Task: estimate the r2SCAN meta-GGA result for NbSiC2 (Pm) (+3.6% biaxial strain in the (001) plane, other dimensions held).
Answer: mean nearest-neighbor separation 1.965 Å, shortest Nb–neighbor distance in the first coordination shell 2.052 Å and maximum distance from Nb to its first-shell neighbors 2.451 Å

Q: What does DFT (PBEsol) give for LaRu3Si2 (P6/mmm) (+2.4% biaxial strain parallel to (0001), zero out-of-plane strain)?
A: The mean nearest-neighbor separation is 2.590 Å, the shortest Si–neighbor distance in the first coordination shell is 2.445 Å and the maximum distance from Si to its first-shell neighbors is 2.445 Å.

Q: What does DFT (PBEsol) give for a 2D form of GeSc2Se2Te2?
A: The mean nearest-neighbor separation is 2.713 Å, the thickness excluding van der Waals radii is 10.18 Å, the cell parameter a is 3.889 Å and the avg. NN distance at the Sc site (6 neighbors) is 2.759 Å.

Task: estimate the DFT (PBE) result for LaIn2Sn (P4/mmm) (+1.5% biaxial strain in the (110) plane, other dimensions held).
Answer: mean nearest-neighbor separation 3.346 Å, shortest La–neighbor distance in the first coordination shell 3.346 Å and maximum distance from La to its first-shell neighbors 3.460 Å

Q: What does DFT (PBEsol) give for a 2D form of niobium ditelluride?
A: The mean nearest-neighbor separation is 2.786 Å, the thickness excluding van der Waals radii is 3.690 Å, the cell parameter a is 3.616 Å and the avg. NN distance at the Nb site (6 neighbors) is 2.786 Å.

Task: estimate the DFT (PBEsol) result for HfO6Sr2Ti (Amm2) (+2% biaxial strain parallel to (001), zero out-of-plane strain).
Answer: mean nearest-neighbor separation 2.083 Å, shortest Ti–neighbor distance in the first coordination shell 1.859 Å and maximum distance from Ti to its first-shell neighbors 1.957 Å

Q: What does DFT (PBEsol) give for a 2D form of Hf2S6Zr (-0.75% in-plane biaxial strain)?
A: The mean nearest-neighbor separation is 2.528 Å, the thickness excluding van der Waals radii is 2.927 Å, the shortest Hf–neighbor distance in the first coordination shell is 2.525 Å and the maximum distance from Hf to its first-shell neighbors is 2.530 Å.

Q: What does DFT (PBEsol) give for Hf2MoN3 (P-3m1) (cell parameters taken from Ti2MoN3)?
A: The mean nearest-neighbor separation is 2.111 Å and the avg. NN distance at the Hf site (6 neighbors) is 2.126 Å.

Q: What does DFT (PBEsol) give for F5Li4Na (I4/mmm) (cell parameters taken from Li4AgF5)?
A: The mean nearest-neighbor separation is 2.012 Å and the avg. NN distance at the Na site (4 neighbors) is 2.221 Å.

Task: estimate the DFT (PBEsol) result for FeMnSc2Si2 (P-4m2) (cell parameters taken from La2MnFeSi2).
Answer: mean nearest-neighbor separation 2.458 Å and avg. NN distance at the Sc site (8 neighbors) 2.820 Å

Task: estimate the DFT (PBE) result for Co3Rh (Cmmm) (+3% [001]/[010] shear strain).
Answer: mean nearest-neighbor separation 2.473 Å, shortest Rh–neighbor distance in the first coordination shell 2.546 Å and maximum distance from Rh to its first-shell neighbors 2.613 Å

Q: What does DFT (PBEsol) give for Zn2SSe (R3m) (+2.4% uniaxial strain along [0001], other dimensions held)?
A: The mean nearest-neighbor separation is 2.372 Å, the shortest S–neighbor distance in the first coordination shell is 2.347 Å and the maximum distance from S to its first-shell neighbors is 2.369 Å.